GePN3 (space group Cc) was studied in r2SCAN meta-GGA, where its B0 equals 121 GPa.
hexagonal NbB2 was studied in r2SCAN meta-GGA, where its B0 equals 296 GPa.
orthorhombic Ba2 O9 Re2 (space group Pnma) was studied in r2SCAN meta-GGA, where its B0 equals 31 GPa.
trigonal Au3 Cr7 O12 (space group P-31m) was studied in r2SCAN+U, where its B0 equals 162 GPa.
Within r2SCAN+U, MgTi2O4 (space group P41) is found to have a B0 of 162 GPa.
triclinic Al1 Ga3 La2 N6 (space group P1) was studied in DFT (PBEsol), where its B0 equals 148 GPa.
monoclinic Cu1 In1 Mg1 Te3 (space group Cm) was studied in r2SCAN+rVV10, where its B0 equals 46 GPa.
half-Heusler LuPtSb was studied in r2SCAN meta-GGA, where its B0 equals 114 GPa.
CoNi4Zn2Si8 (space group I4/m) was studied in r2SCAN meta-GGA, where its B0 equals 165 GPa.
NiTi2O5 (space group C2/c) was studied in r2SCAN+U, where its B0 equals 193 GPa.
Within r2SCAN meta-GGA, trigonal Bi2 Mg1 S5 Sn1 (space group P3m1) is found to have a B0 of 29 GPa.
tetragonal As12 Ge5 Si1 Zn6 (space group I-4) was studied in r2SCAN meta-GGA, where its B0 equals 71 GPa.
Within r2SCAN+U+rVV10, orthorhombic Co2 K2 O5 (space group Cmce) is found to have a B0 of 43 GPa.
Within r2SCAN meta-GGA, trigonal B2 N2 Sc1 Ti2 (space group P-3m1) is found to have a B0 of 256 GPa.
spinel Li2ZnCl4 was studied in r2SCAN meta-GGA, where its B0 equals 36 GPa.
Within r2SCAN+rVV10, cubic Ga1 Os2 Ta1 (space group Fm-3m) is found to have a B0 of 299 GPa.
Within r2SCAN+rVV10, cubic Ta1 Zn2 (space group Fd-3m) is found to have a B0 of 175 GPa.
LiSi3B2 (space group Cm) was studied in r2SCAN meta-GGA, where its B0 equals 112 GPa.
Within r2SCAN meta-GGA, tetragonal As2 Ca1 O8 Zr1 (space group I-4m2) is found to have a B0 of 148 GPa.
tetragonal In1 Rb2 Se4 Tl1 (space group I-42m) was studied in r2SCAN meta-GGA, where its B0 equals 21 GPa.
Within DFT (PBEsol), orthorhombic Be4 Cu1 Sc1 (space group Cmmm) is found to have a B0 of 118 GPa.
Within r2SCAN meta-GGA, tetragonal F3 Li3 Mg1 Ni1 O2 (space group P4/nmm) is found to have a B0 of 115 GPa.
Within r2SCAN+U+rVV10, MgNiO2 (space group R-3m) is found to have a B0 of 193 GPa.
rhombohedral Ag6 Eu2 In8 Zn3 (space group R-3m) was studied in r2SCAN meta-GGA, where its B0 equals 67 GPa.